Computed values

When KRbPdO2 [C2/m] is calculated with HSE06 (remark: doubtful: it includes the strain energy of another functional's geometry), the enthalpy of mixing ΔH_mix from the Immm end members Rb2PdO2 and K2PdO2 is 4.613 meV per atom.